First-principles data

compound; case; theory; remark; result
a-Ga-Zn-O (cation ratio Ga:Zn = 1:5); "O atom (bonded to 1 Ga and 2 Zn; 3.67 Å from the defect) at interstitial H (charge -1; as H on metal; nearest metals Zn at 1.7 Å, Ga at 1.8 Å, Zn at 2.2 Å, Zn at 3.0 Å and Zn at 3.1 Å)"; HSE06 on r2SCAN geometries; "such values missed their lab check; a learned potential made the glass; usually not the lowest form at this charge"; ¹⁷O quadrupole coupling C_Q (eQV_zz/h) 3.18 MHz
a-Ga-Zn-O (cation ratio Ga:Zn = 1:2); "O atom (bonded to 3 Ga; 2.31 Å from the defect) at an O vacancy (charge 0; the missing O was bonded to 2 Ga and 1 Zn; nearest metals Zn at 1.5 Å, Ga at 1.9 Å, Ga at 2.4 Å, Ga at 2.9 Å and Zn at 3.2 Å)"; HSE06 on r2SCAN geometries; "such values missed their lab check; a learned potential made the glass; includes a lasting rearrangement of the glass"; ¹⁷O quadrupole coupling C_Q (eQV_zz/h) 5.72 MHz
amorphous In-Zn oxide (In:Zn = 2:1); "O atom (bonded to 1 In and 3 Zn; 3.09 Å from the defect) at an O vacancy (charge 0; the missing O was bonded to 1 In and 2 Zn; nearest metals Zn at 1.7 Å, In at 1.8 Å, Zn at 2.4 Å, In at 3.5 Å and In at 3.5 Å)"; LAK on r2SCAN geometries; "such values missed their lab check; a learned potential made the glass; includes a lasting rearrangement of the glass"; ¹⁷O quadrupole coupling C_Q (eQV_zz/h) 1.70 MHz
amorphous In-Ga oxide (In:Ga = 1:2); O atom (bonded to 3 Ga at 1.83 to 2.00 Å), defect-free, quenched sample 3; HSE06 on r2SCAN geometries; "such values missed their lab check; a learned potential made the glass"; ¹⁷O quadrupole coupling C_Q (eQV_zz/h) 5.74 MHz
amorphous InGaZnO4 (cooled at 3 K/ps); O atom (bonded to 2 In, 1 Ga and 1 Zn at 1.90 to 2.15 Å), defect-free, quenched sample 6; r2SCAN; "such values missed their lab check; a learned potential made the glass"; "¹⁷O quadrupole coupling C_Q (eQV_zz/h) -2.07 MHz; quadrupolar asymmetry 0.40"
a-In–Ga–Zn–O with cation ratio In:Ga:Zn = 10:1:1; "O atom (bonded to 3 In and 1 Zn; 3.08 Å from the defect) at an O vacancy (charge 0; the missing O was bonded to 3 In; nearest metals In at 2.1 Å, In at 2.2 Å, In at 2.8 Å, In at 3.6 Å and In at 3.6 Å)"; LAK on r2SCAN geometries; "such values missed their lab check; a learned potential made the glass; it may ionize in a larger cell; includes a lasting rearrangement of the glass"; ¹⁷O quadrupole coupling C_Q (eQV_zz/h) -2.59 MHz
a-In–Ga–Zn–O with cation ratio In:Ga:Zn = 3:2:1; O atom (bonded to 2 In, 1 Ga and 1 Zn at 1.99 to 2.30 Å), defect-free, quenched sample 3; HSE06 on r2SCAN geometries; "such values missed their lab check; a learned potential made the glass"; ¹⁷O quadrupole coupling C_Q (eQV_zz/h) 2.66 MHz
amorphous In-Ga oxide (In:Ga = 1:1); "O atom (bonded to 1 In and 2 Ga; 2.87 Å from the defect) at an O vacancy with one H 2.1 Å away (charge -1; as H on metal; the missing O was bonded to 2 In and 1 Ga; the metals nearest to the vacant site are Ga at 1.6 Å, In at 2.0 Å, In at 2.2 Å, In at 3.7 Å and Ga at 3.7 Å)"; r2SCAN; "such values missed their lab check; a learned potential made the glass; it may ionize in a larger cell; metals trap two of the electrons, and in HSE06 such forms are almost never as stable as charge +1"; "¹⁷O quadrupole coupling C_Q (eQV_zz/h) 5.43 MHz; quadrupolar asymmetry 0.38"